Calculated properties

At the SG4 level, Cd2CuInSe4 in Cm shows an E_form of -0.43 eV/atom.
According to optB86b-vdW, Cd2HgZn3S6 in P3m1, no. 156 has an E_form of -0.69 eV/atom.
According to vdW-DF3-opt1, CsInTe2 in I-4m2, no. 119 has an E_form of -0.72 eV/atom.
According to PET-MAD-S 1.6 (machine-learned potential), HfAu4Ga in Cmmm has an E_form of -0.38 eV/atom.
According to DFT (r2SCAN), Y3Ru2Pt in P4/mmm, no. 123 has an E_form of -0.69 eV/atom.
According to TPSS, KRbPdO2 in C2/m, no. 12 (remark: doubtful: it includes the strain energy of another functional's geometry) has an E_form of -0.97 eV/atom.
At the PET-MAD-S 1.6 (machine-learned potential) level, Mg3AgAl3Ge2 in P-62m shows an E_form of -0.16 eV/atom.
According to r2SCAN+D3(BJ), Mo3S3SeTe2 in Cm, no. 8 has an E_form of -0.73 eV/atom.
At the vdW-DF3-opt2 level, W2IrAg in Pmmm, no. 47 shows an E_form of 0.23 eV/atom.
At the DFT (PBEsol) level, Sn11C in P3m1, no. 156 shows an E_form of 0.34 eV/atom.
At the DFT (PBEsol) level, LaPO3 in R3m, no. 160 shows an E_form of -2.68 eV/atom.
According to DFT (PBEsol), Zn5CdTe6 in P31m has an E_form of -0.39 eV/atom.
According to hybrid DFT (HSE06), Cd3Pt6CoNi2 in C2/m (remark: doubtful) has an E_form of -0.36 eV/atom.
At the DFT (LDA) level, TaRhNi in P63/mmc shows an E_form of -0.44 eV/atom.
At the SCAN level, Cd4Hg2S3Te3 in Cm, no. 8 (remark: doubtful: it includes the strain energy of another functional's geometry) shows an E_form of -0.41 eV/atom.
At the WC level, Rb2Te5 in C2/m (remark: doubtful: it includes the strain energy of another functional's geometry) shows an E_form of -0.55 eV/atom.